| Crystal | Symmetry | System | Method | Remark | Result |
|---|---|---|---|---|---|
| FeMnSi2 | P4/mmm, No. 123 | point defect Mn_Fe^×, 32-atom cell | DFT (r2SCAN) | - | mean radial shift ⟨Δr⟩ of the defect's first neighbours (negative if inward) 0.052 Å; largest displacement of a host atom 0.058 Å |
| Cu2CrV6Ti6 | Fmmm, No. 69 | - | DFT (r2SCAN) | - | computed band gap 0.00 eV |
| Pt2CaO4 | P4_2/mmc, No. 131 | point defect Pt_Ca^×, 28-atom cell | hybrid DFT (HSE06) | - | density of electronic states g(E) within roughly 0.4 eV on either side of the Fermi level 0.356 states/eV per atom |
| Al3Mg9Ba | C2/m, No. 12 | point defect Ag_Mg (10-fold site), 1 in 36 | r2SCAN+SOC | doubtful: it includes the strain energy of another functional's geometry | ΔE_sub -0.51 eV |
| Heusler AlCu2Ti | - | - | DFT-LDA | - | density of electronic states g(E) within roughly 0.4 eV on either side of the Fermi level 0.461 states/eV per atom |
| In2TeS4(100) surface | I4/m, No. 87 | 10.9 Å film | DFT (PBEsol) | - | ionization potential (IP) 6.02 eV |
| Au2RhSc(100) surface | I4/mmm, No. 139 | 7.8 Å film | DFT (PBEsol) | - | surface energy per unit area 1.88 J/m^2 |
| Pb7Na2Cs6Sb | Cm, No. 8 | middle pair | rVV10 | doubtful: it includes the strain energy of another functional's geometry | binding energy Eb of the defect pair (negative for attraction) 0.257 eV |
| Mo3W2S6Se4 | Cm, No. 8 | point defect V_W^× (next to 3 S and 3 Se), 30-atom cell, from the pure elements | r2SCAN+D3(BJ) | - | formation enthalpy 6.00 eV |
| Fe4YSi2(100) surface | P4_2/mnm, No. 136 | 3.5 Å film | MS-B86bl | - | density of electronic states g(E) within roughly 0.2 eV on either side of the Fermi level 0.650 states/eV per atom; max. atomic spin moment ms 2.620 μ_B |
| AlV8Ge2(001) surface | C2/m, No. 12 | 11.2 Å film | DFT (PBEsol) | doubtful: the cells may be in different spin or electronic states, so their differences needn't come from the stated change | density of electronic states g(E) within roughly 0.2 eV on either side of the Fermi level 0.939 states/eV per atom |
| CoRh(110) surface | I4_1/amd, No. 141 | 6.4 Å film | DFT (PBEsol) | - | density of electronic states g(E) within roughly 0.2 eV on either side of the Fermi level 1.752 states/eV per atom; spin polarisation near the Fermi level -7.61 %; max. atomic spin moment ms 1.931 μ_B |
| BiCuSr | P6_3/mmc, No. 194 | point defect Co_Cu, 1 in 8 | PBEsol+SOC | doubtful: the moment doesn't fit the electron count, so bands are partly filled on this k-mesh | total spin moment per cell 1.508 μ_B; max. atomic spin moment ms 1.376 μ_B; magnitude of the largest atomic orbital magnetic moment 0.533 μ_B |
| ordered PbSe0.5Te0.5 | Pm, No. 6 | point defect Bi_Te (site 3 of 3), 1 in 6 | DFT-LDA | - | ΔE_sub 1.18 eV |
| VTi2C3 | I4/mmm, No. 139 | - | PET-OMat-S (machine-learned potential) | - | bulk modulus B0 259 GPa |
| ReMo2WSe8 | Pm, No. 6 | free-standing 2D crystal, 1 layer | rev-vdW-DF2 | doubtful: it includes the strain energy of another functional's geometry | heat of formation -0.37 eV/atom |